DFT results

Ti2Te3 (space group C2/m)
functional: r²SCAN
average volume per atom: 25.5 Å^3/atom